DFT results

| Formula | Space group | Case | Theory | Result |
|---|---|---|---|---|
| Pd | Fm-3m | -0.8% uniaxial strain along [111] | PBEsol | ρ<sub>0λ</sub> within the basal plane 4.153 10⁻¹⁶ Ω m²; ρλ figure of merit for c-axis transport 3.721 10⁻¹⁶ Ω m²; E<sub>strain</sub> 0.547 meV/atom; uniaxial stress σ (positive in tension) -1.633 GPa |
| orthorhombic ordered Cs<sub>0.6</sub>Li<sub>0.4</sub>Cl | Imm2, #44 | using the Cs<sub>3</sub>Li<sub>2</sub>Br<sub>5</sub> cell parameters | HSE06 | computed lowest direct bandgap 5.691 eV |
| rhombohedral LaRbSe<sub>2</sub> | R-3m, #166 | - | PET-OMAD-S (machine-learned potential) | Hill shear modulus 17.21 GPa; VRH-averaged elastic modulus E 44.17 GPa; elastic stiffness coefficient c<sub>11</sub> 57.71 GPa; elastic stiffness coefficient c<sub>12</sub> 23.17 GPa; elastic stiffness coefficient c<sub>13</sub> 20.95 GPa; elastic stiffness coefficient c<sub>33</sub> 60.31 GPa |
| tetragonal CuAgY<sub>2</sub> | P4/mmm, #123 | - | r2SCAN | ρ<sub>0λ</sub> within the basal plane 12.30 10⁻¹⁶ Ω m²; ρλ figure of merit for c-axis transport 12.03 10⁻¹⁶ Ω m² |